First-principles data

We ran PET-MAD-S 1.6 (machine-learned potential) on tetragonal lead dioxide (PbO₂) [I4₁/amd, no. 141] and found that its wavenumber of the lowest-lying optical phonon at the Brillouin zone centre (negative if imaginary) is 64.55 1/cm.

When trigonal LaAuMgSb₂ [P3m1, no. 156] is calculated with PBEsol, the wavenumber of the lowest-lying optical phonon at the Brillouin zone centre (negative if imaginary) is 50.26 1/cm.

When rhombohedral Cs₂K₂ZnAs₂ [R3̄m, no. 166] is calculated with SevenNet-0 (machine-learned potential), the wavenumber of the lowest-lying optical phonon at the Brillouin zone centre (negative if imaginary) is 33.38 1/cm.

When In3GaPSb3 [Pm] is calculated with PBEsol, the wavenumber of the lowest-lying optical phonon at the Brillouin zone centre (negative if imaginary) is 25.67 1/cm.

We ran optB88-vdW on monoclinic PtTlF₆ [C2/m, no. 12] and found that its wavenumber of the lowest-lying optical phonon at the Brillouin zone centre (negative if imaginary) is -70.57 1/cm.

When tetragonal TiNi₂Si₂ [I4/mmm, no. 139] is calculated with PBEsol, the wavenumber of the lowest-lying optical phonon at the Brillouin zone centre (negative if imaginary) is 172.9 1/cm.

We ran PBEsol on tetragonal magnesium germanium nitride (MgGeN₂) [I4̄2d, no. 122] (under 6 GPa pressure) and found that its wavenumber of the lowest-lying optical phonon at the Brillouin zone centre (negative if imaginary) is 252.3 1/cm, its lattice thermal conductivity (κ_xx + κ_yy + κ_zz)/3 at 300 K is 65.85 W/(m K), its lattice thermal conductivity perpendicular to the c axis at 300 K is 64.41 W/(m K), its lattice contribution to the c-axis thermal conductivity at 300 K is 68.74 W/(m K) and its isotopically pure lattice thermal conductivity κ_pure at 300 K, averaged over x, y and z is 73.54 W/(m K).

We ran PET-OMAD-S (machine-learned potential) on tetragonal ZrAgGa₂ [P4/mmm, no. 123] (under 6 GPa pressure) and found that its wavenumber of the lowest-lying optical phonon at the Brillouin zone centre (negative if imaginary) is 94.63 1/cm.